DFT results

When a HfNBr/SnSe2 van der Waals heterostructure is calculated with r2SCAN+rVV10 with HSE06 band edges, the conduction band offset (top layer relative to the bottom layer) is 1.03 eV. When a CF/TiNBr van der Waals heterostructure is calculated with r2SCAN+rVV10 with HSE06 band edges, the conduction band offset (top layer relative to the bottom layer) is 1.23 eV. When a PbFI/GaSe van der Waals heterostructure is calculated with r2SCAN+rVV10 with HSE06 band edges, the conduction band offset (top layer relative to the bottom layer) is -0.874 eV. When a LaOI/MoS2 van der Waals heterostructure is calculated with r2SCAN+rVV10 with HSE06 band edges, the conduction band offset (top layer relative to the bottom layer) is 1.67 eV. When a PbI2/In2Se3-oct van der Waals heterostructure is calculated with r2SCAN+rVV10 with HSE06 band edges, the conduction band offset (top layer relative to the bottom layer) is 1.10 eV. When a Bi2Te2S/TiNBr van der Waals heterostructure is calculated with r2SCAN+rVV10 with HSE06 band edges (remark: unreliable, as it has next to no gap), the conduction band offset (top layer relative to the bottom layer) is 0.361 eV. When a ZrS2/PtSe2 van der Waals heterostructure is calculated with r2SCAN+rVV10 with HSE06 band edges, the conduction band offset (top layer relative to the bottom layer) is -0.821 eV. We ran r2SCAN+rVV10 with HSE06 band edges on InOBr on InSe and found that its conduction band offset (top layer relative to the bottom layer) is -0.213 eV. We ran r2SCAN+rVV10 with HSE06 band edges on a LaOCl/HfS2 van der Waals heterostructure and found that its conduction band offset (top layer relative to the bottom layer) is 2.73 eV. We ran r2SCAN+rVV10 with HSE06 band edges on a ZrNBr/MoS2 van der Waals heterostructure and found that its conduction band offset (top layer relative to the bottom layer) is -0.245 eV. When an YOI/PtSe2 van der Waals heterostructure is calculated with r2SCAN+rVV10 with HSE06 band edges, the conduction band offset (top layer relative to the bottom layer) is 1.64 eV. When a CH/PbFI van der Waals heterostructure is calculated with r2SCAN+rVV10 with HSE06 band edges, the conduction band offset (top layer relative to the bottom layer) is 3.17 eV. When a MgCl2/MoSTe van der Waals heterostructure is calculated with r2SCAN+rVV10 with HSE06 band edges, the conduction band offset (top layer relative to the bottom layer) is 1.41 eV. When a ScOBr/PtO2 van der Waals heterostructure is calculated with r2SCAN+rVV10 with HSE06 band edges, the conduction band offset (top layer relative to the bottom layer) is 1.54 eV. We ran r2SCAN+rVV10 with HSE06 band edges on a MoS2/PtO2 van der Waals heterostructure and found that its conduction band offset (top layer relative to the bottom layer) is 0.562 eV. When an In2Se3-oct/InSe van der Waals heterostructure is calculated with r2SCAN+rVV10 with HSE06 band edges, the conduction band offset (top layer relative to the bottom layer) is -1.21 eV.